{"compound": "CaFe2O4-type BaHo2O4", "method": "r2SCAN", "O rms displacement from equilibrium along a, ⟨u_a²⟩^(1/2), at 298 K [Å]": 0.082, "r.m.s. amplitude of vibration of oxygen parallel to the b axis at 298 K [Å]": 0.074, "r.m.s. amplitude of thermal vibration of O along the c-axis at T = 298 K [Å]": 0.082}
{"compound": "P2Se6Sr2", "space_group": "P2_1/c", "method": "r²SCAN+rVV10", "Sr rms displacement from equilibrium along a, ⟨u_a²⟩^(1/2), at 298 K [Å]": 0.133, "r.m.s. amplitude of vibration of strontium parallel to the b axis at 298 K [Å]": 0.119, "r.m.s. amplitude of thermal vibration of Sr along the c-axis at T = 298 K [Å]": 0.122, "P rms displacement from equilibrium along a, ⟨u_a²⟩^(1/2), at 298 K [Å]": 0.105, "r.m.s. amplitude of vibration of phosphorus parallel to the b axis at 298 K [Å]": 0.102, "r.m.s. amplitude of thermal vibration of P along the c-axis at T = 298 K [Å]": 0.102}
{"compound": "CrON", "space_group": "C2/m", "method": "r2SCAN", "N rms displacement from equilibrium along a, ⟨u_a²⟩^(1/2), at 298 K [Å]": 0.051, "r.m.s. amplitude of vibration of nitrogen parallel to the b axis at 298 K [Å]": 0.059, "r.m.s. amplitude of thermal vibration of N along the c-axis at T = 298 K [Å]": 0.056}
{"compound": "RbSe2Sm", "space_group": "R-3m", "method": "r²SCAN+rVV10", "r.m.s. amplitude of thermal vibration of Rb along the c-axis at T = 298 K [Å]": 0.115, "Rb RMS displacement ⊥ c at 298 K [Å]": 0.135, "r.m.s. amplitude of thermal vibration of Sm along the c-axis at T = 298 K [Å]": 0.103, "Sm RMS displacement ⊥ c at 298 K [Å]": 0.090, "r.m.s. amplitude of thermal vibration of Se along the c-axis at T = 298 K [Å]": 0.099, "Se RMS displacement ⊥ c at 298 K [Å]": 0.098}
{"compound": "CaPdAsO6", "space_group": "P312", "method": "r2SCAN", "r.m.s. amplitude of thermal vibration of Ca along the c-axis at T = 298 K [Å]": 0.078, "Ca RMS displacement ⊥ c at 298 K [Å]": 0.089, "r.m.s. amplitude of thermal vibration of Pd along the c-axis at T = 298 K [Å]": 0.071, "Pd RMS displacement ⊥ c at 298 K [Å]": 0.059, "r.m.s. amplitude of thermal vibration of As along the c-axis at T = 298 K [Å]": 0.075, "As RMS displacement ⊥ c at 298 K [Å]": 0.066}
{"compound": "La2O2(SeO4)", "space_group": "C2/c", "method": "r2SCAN", "O rms displacement from equilibrium along a, ⟨u_a²⟩^(1/2), at 298 K [Å]": 0.106, "r.m.s. amplitude of vibration of oxygen parallel to the b axis at 298 K [Å]": 0.104, "r.m.s. amplitude of thermal vibration of O along the c-axis at T = 298 K [Å]": 0.096}
{"compound": "Ba3HfIr2O9", "space_group": "P6_3/mmc", "method": "r2SCAN", "r.m.s. amplitude of thermal vibration of O along the c-axis at T = 298 K [Å]": 0.081, "O RMS displacement ⊥ c at 298 K [Å]": 0.083}
{"compound": "Al8CaCu4", "space_group": "I4/mmm", "method": "r2SCAN", "r.m.s. amplitude of thermal vibration of Ca along the c-axis at T = 298 K [Å]": 0.078, "Ca RMS displacement ⊥ c at 298 K [Å]": 0.075, "r.m.s. amplitude of thermal vibration of Cu along the c-axis at T = 298 K [Å]": 0.077, "Cu RMS displacement ⊥ c at 298 K [Å]": 0.088, "r.m.s. amplitude of thermal vibration of Al along the c-axis at T = 298 K [Å]": 0.086, "Al RMS displacement ⊥ c at 298 K [Å]": 0.078}
{"compound": "IrAsSe", "space_group": "Pca21", "method": "r2SCAN", "Ir rms displacement from equilibrium along a, ⟨u_a²⟩^(1/2), at 298 K [Å]": 0.049, "r.m.s. amplitude of vibration of iridium parallel to the b axis at 298 K [Å]": 0.049, "r.m.s. amplitude of thermal vibration of Ir along the c-axis at T = 298 K [Å]": 0.049, "As rms displacement from equilibrium along a, ⟨u_a²⟩^(1/2), at 298 K [Å]": 0.055, "r.m.s. amplitude of vibration of arsenic parallel to the b axis at 298 K [Å]": 0.055, "r.m.s. amplitude of thermal vibration of As along the c-axis at T = 298 K [Å]": 0.055}
{"compound": "F5SbSr", "space_group": "Pbcm", "method": "r2SCAN", "Sr rms displacement from equilibrium along a, ⟨u_a²⟩^(1/2), at 298 K [Å]": 0.097, "r.m.s. amplitude of vibration of strontium parallel to the b axis at 298 K [Å]": 0.097, "r.m.s. amplitude of thermal vibration of Sr along the c-axis at T = 298 K [Å]": 0.109, "Sb rms displacement from equilibrium along a, ⟨u_a²⟩^(1/2), at 298 K [Å]": 0.110, "r.m.s. amplitude of vibration of antimony parallel to the b axis at 298 K [Å]": 0.112, "r.m.s. amplitude of thermal vibration of Sb along the c-axis at T = 298 K [Å]": 0.086}
{"compound": "MnNiO7P2", "space_group": "C2", "method": "r²SCAN+U", "Ni rms displacement from equilibrium along a, ⟨u_a²⟩^(1/2), at 298 K [Å]": 0.082, "r.m.s. amplitude of vibration of nickel parallel to the b axis at 298 K [Å]": 0.071, "r.m.s. amplitude of thermal vibration of Ni along the c-axis at T = 298 K [Å]": 0.077, "Mn rms displacement from equilibrium along a, ⟨u_a²⟩^(1/2), at 298 K [Å]": 0.116, "r.m.s. amplitude of vibration of manganese parallel to the b axis at 298 K [Å]": 0.075, "r.m.s. amplitude of thermal vibration of Mn along the c-axis at T = 298 K [Å]": 0.119}
{"compound": "cesium tetrafluoromanganate(II) (Cs2MnF4)", "space_group": "I4/mmm", "method": "r²SCAN+U", "r.m.s. amplitude of thermal vibration of Cs along the c-axis at T = 298 K [Å]": 0.124, "Cs RMS displacement ⊥ c at 298 K [Å]": 0.126, "r.m.s. amplitude of thermal vibration of Mn along the c-axis at T = 298 K [Å]": 0.107, "Mn RMS displacement ⊥ c at 298 K [Å]": 0.096, "r.m.s. amplitude of thermal vibration of F along the c-axis at T = 298 K [Å]": 0.131, "F RMS displacement ⊥ c at 298 K [Å]": 0.133}
{"compound": "Ba4SeTe3", "space_group": "Pmmm", "method": "r²SCAN+rVV10", "Ba rms displacement from equilibrium along a, ⟨u_a²⟩^(1/2), at 298 K [Å]": 0.111, "r.m.s. amplitude of vibration of barium parallel to the b axis at 298 K [Å]": 0.115, "r.m.s. amplitude of thermal vibration of Ba along the c-axis at T = 298 K [Å]": 0.111, "Te rms displacement from equilibrium along a, ⟨u_a²⟩^(1/2), at 298 K [Å]": 0.111, "r.m.s. amplitude of vibration of tellurium parallel to the b axis at 298 K [Å]": 0.110, "r.m.s. amplitude of thermal vibration of Te along the c-axis at T = 298 K [Å]": 0.111}
{"compound": "Sc2V4O9", "space_group": "P2/c", "method": "r²SCAN+U", "O rms displacement from equilibrium along a, ⟨u_a²⟩^(1/2), at 298 K [Å]": 0.070, "r.m.s. amplitude of vibration of oxygen parallel to the b axis at 298 K [Å]": 0.070, "r.m.s. amplitude of thermal vibration of O along the c-axis at T = 298 K [Å]": 0.073}
{"compound": "AsLa2O2SbZn2", "space_group": "P4mm", "method": "r2SCAN", "r.m.s. amplitude of thermal vibration of As along the c-axis at T = 298 K [Å]": 0.095, "As RMS displacement ⊥ c at 298 K [Å]": 0.104, "r.m.s. amplitude of thermal vibration of O along the c-axis at T = 298 K [Å]": 0.102, "O RMS displacement ⊥ c at 298 K [Å]": 0.082}
{"compound": "GeMg2Se4", "space_group": "I-42m", "method": "r²SCAN+rVV10", "r.m.s. amplitude of thermal vibration of Mg along the c-axis at T = 298 K [Å]": 0.149, "Mg RMS displacement ⊥ c at 298 K [Å]": 0.125, "r.m.s. amplitude of thermal vibration of Ge along the c-axis at T = 298 K [Å]": 0.111, "Ge RMS displacement ⊥ c at 298 K [Å]": 0.118, "r.m.s. amplitude of thermal vibration of Se along the c-axis at T = 298 K [Å]": 0.139, "Se RMS displacement ⊥ c at 298 K [Å]": 0.122}
{"compound": "LaPS", "space_group": "Pnma", "method": "r2SCAN", "La rms displacement from equilibrium along a, ⟨u_a²⟩^(1/2), at 298 K [Å]": 0.075, "r.m.s. amplitude of vibration of lanthanum parallel to the b axis at 298 K [Å]": 0.072, "r.m.s. amplitude of thermal vibration of La along the c-axis at T = 298 K [Å]": 0.086, "P rms displacement from equilibrium along a, ⟨u_a²⟩^(1/2), at 298 K [Å]": 0.088, "r.m.s. amplitude of vibration of phosphorus parallel to the b axis at 298 K [Å]": 0.086, "r.m.s. amplitude of thermal vibration of P along the c-axis at T = 298 K [Å]": 0.089}
{"compound": "magnesium thioaluminate (MgAl2S4)", "space_group": "R-3m", "method": "r²SCAN+rVV10", "r.m.s. amplitude of thermal vibration of Mg along the c-axis at T = 298 K [Å]": 0.117, "Mg RMS displacement ⊥ c at 298 K [Å]": 0.102, "r.m.s. amplitude of thermal vibration of Al along the c-axis at T = 298 K [Å]": 0.100, "Al RMS displacement ⊥ c at 298 K [Å]": 0.090, "r.m.s. amplitude of thermal vibration of S along the c-axis at T = 298 K [Å]": 0.099, "S RMS displacement ⊥ c at 298 K [Å]": 0.093}
{"compound": "Hg3S4Tl2", "space_group": "C2/c", "method": "r²SCAN+rVV10", "Tl rms displacement from equilibrium along a, ⟨u_a²⟩^(1/2), at 298 K [Å]": 0.172, "r.m.s. amplitude of vibration of thallium parallel to the b axis at 298 K [Å]": 0.171, "r.m.s. amplitude of thermal vibration of Tl along the c-axis at T = 298 K [Å]": 0.165, "Hg rms displacement from equilibrium along a, ⟨u_a²⟩^(1/2), at 298 K [Å]": 0.168, "r.m.s. amplitude of vibration of mercury parallel to the b axis at 298 K [Å]": 0.126, "r.m.s. amplitude of thermal vibration of Hg along the c-axis at T = 298 K [Å]": 0.161}
{"compound": "BaMn2O3", "space_group": "Immm", "method": "r²SCAN+U", "O rms displacement from equilibrium along a, ⟨u_a²⟩^(1/2), at 298 K [Å]": 0.095, "r.m.s. amplitude of vibration of oxygen parallel to the b axis at 298 K [Å]": 0.087, "r.m.s. amplitude of thermal vibration of O along the c-axis at T = 298 K [Å]": 0.091}
{"compound": "CuGaAlO4", "space_group": "P4122", "method": "r2SCAN", "r.m.s. amplitude of thermal vibration of O along the c-axis at T = 298 K [Å]": 0.072, "O RMS displacement ⊥ c at 298 K [Å]": 0.067}
{"compound": "strontium chlorovanadate (Sr5V3O12Cl)", "space_group": "P6_3/m", "method": "r2SCAN", "r.m.s. amplitude of thermal vibration of Sr along the c-axis at T = 298 K [Å]": 0.083, "Sr RMS displacement ⊥ c at 298 K [Å]": 0.104, "r.m.s. amplitude of thermal vibration of V along the c-axis at T = 298 K [Å]": 0.080, "V RMS displacement ⊥ c at 298 K [Å]": 0.082, "r.m.s. amplitude of thermal vibration of O along the c-axis at T = 298 K [Å]": 0.111, "O RMS displacement ⊥ c at 298 K [Å]": 0.124}
{"compound": "stannite copper manganese tin selenide", "space_group": "I-42m", "method": "r2SCAN", "r.m.s. amplitude of thermal vibration of Se along the c-axis at T = 298 K [Å]": 0.107, "Se RMS displacement ⊥ c at 298 K [Å]": 0.110}
{"compound": "strontium hydride bromide (SrHBr)", "space_group": "P4/nmm", "method": "r2SCAN", "r.m.s. amplitude of thermal vibration of Sr along the c-axis at T = 298 K [Å]": 0.122, "Sr RMS displacement ⊥ c at 298 K [Å]": 0.096, "r.m.s. amplitude of thermal vibration of H along the c-axis at T = 298 K [Å]": 0.163, "H RMS displacement ⊥ c at 298 K [Å]": 0.159, "r.m.s. amplitude of thermal vibration of Br along the c-axis at T = 298 K [Å]": 0.125, "Br RMS displacement ⊥ c at 298 K [Å]": 0.113}
{"compound": "As2Eu4O", "space_group": "I4/mmm", "method": "r²SCAN+rVV10", "r.m.s. amplitude of thermal vibration of Eu along the c-axis at T = 298 K [Å]": 0.114, "Eu RMS displacement ⊥ c at 298 K [Å]": 0.114, "r.m.s. amplitude of thermal vibration of As along the c-axis at T = 298 K [Å]": 0.085, "As RMS displacement ⊥ c at 298 K [Å]": 0.105, "r.m.s. amplitude of thermal vibration of O along the c-axis at T = 298 K [Å]": 0.197, "O RMS displacement ⊥ c at 298 K [Å]": 0.078}
{"compound": "BaCaZnP2", "space_group": "Cmc21", "method": "r²SCAN+rVV10", "Ba rms displacement from equilibrium along a, ⟨u_a²⟩^(1/2), at 298 K [Å]": 0.095, "r.m.s. amplitude of vibration of barium parallel to the b axis at 298 K [Å]": 0.094, "r.m.s. amplitude of thermal vibration of Ba along the c-axis at T = 298 K [Å]": 0.122, "Ca rms displacement from equilibrium along a, ⟨u_a²⟩^(1/2), at 298 K [Å]": 0.090, "r.m.s. amplitude of vibration of calcium parallel to the b axis at 298 K [Å]": 0.103, "r.m.s. amplitude of thermal vibration of Ca along the c-axis at T = 298 K [Å]": 0.086}
{"compound": "RbZn(HSeO3)2Cl", "space_group": "P2/c", "method": "r2SCAN", "Cl rms displacement from equilibrium along a, ⟨u_a²⟩^(1/2), at 298 K [Å]": 0.170, "r.m.s. amplitude of vibration of chlorine parallel to the b axis at 298 K [Å]": 0.146, "r.m.s. amplitude of thermal vibration of Cl along the c-axis at T = 298 K [Å]": 0.171, "O rms displacement from equilibrium along a, ⟨u_a²⟩^(1/2), at 298 K [Å]": 0.143, "r.m.s. amplitude of vibration of oxygen parallel to the b axis at 298 K [Å]": 0.158, "r.m.s. amplitude of thermal vibration of O along the c-axis at T = 298 K [Å]": 0.132}
{"compound": "B4CuO10Tm2", "space_group": "P2_1/c", "method": "r2SCAN", "Tm rms displacement from equilibrium along a, ⟨u_a²⟩^(1/2), at 298 K [Å]": 0.062, "r.m.s. amplitude of vibration of thulium parallel to the b axis at 298 K [Å]": 0.057, "r.m.s. amplitude of thermal vibration of Tm along the c-axis at T = 298 K [Å]": 0.054, "Cu rms displacement from equilibrium along a, ⟨u_a²⟩^(1/2), at 298 K [Å]": 0.058, "r.m.s. amplitude of vibration of copper parallel to the b axis at 298 K [Å]": 0.082, "r.m.s. amplitude of thermal vibration of Cu along the c-axis at T = 298 K [Å]": 0.057}
{"compound": "Mg2O4Pd", "space_group": "Imma", "method": "r2SCAN", "O rms displacement from equilibrium along a, ⟨u_a²⟩^(1/2), at 298 K [Å]": 0.074, "r.m.s. amplitude of vibration of oxygen parallel to the b axis at 298 K [Å]": 0.068, "r.m.s. amplitude of thermal vibration of O along the c-axis at T = 298 K [Å]": 0.072}
{"compound": "Al4BaCaO8", "space_group": "Imm2", "method": "r2SCAN", "Al rms displacement from equilibrium along a, ⟨u_a²⟩^(1/2), at 298 K [Å]": 0.071, "r.m.s. amplitude of vibration of aluminum parallel to the b axis at 298 K [Å]": 0.066, "r.m.s. amplitude of thermal vibration of Al along the c-axis at T = 298 K [Å]": 0.068, "O rms displacement from equilibrium along a, ⟨u_a²⟩^(1/2), at 298 K [Å]": 0.092, "r.m.s. amplitude of vibration of oxygen parallel to the b axis at 298 K [Å]": 0.085, "r.m.s. amplitude of thermal vibration of O along the c-axis at T = 298 K [Å]": 0.087}
{"compound": "BaSrMn2O5", "space_group": "P4/mmm", "method": "r²SCAN+U", "r.m.s. amplitude of thermal vibration of O along the c-axis at T = 298 K [Å]": 0.089, "O RMS displacement ⊥ c at 298 K [Å]": 0.074}
{"compound": "OScSe2Y", "space_group": "P4/nmm", "method": "r2SCAN", "r.m.s. amplitude of thermal vibration of Y along the c-axis at T = 298 K [Å]": 0.111, "Y RMS displacement ⊥ c at 298 K [Å]": 0.076, "r.m.s. amplitude of thermal vibration of Sc along the c-axis at T = 298 K [Å]": 0.101, "Sc RMS displacement ⊥ c at 298 K [Å]": 0.092, "r.m.s. amplitude of thermal vibration of O along the c-axis at T = 298 K [Å]": 0.117, "O RMS displacement ⊥ c at 298 K [Å]": 0.073}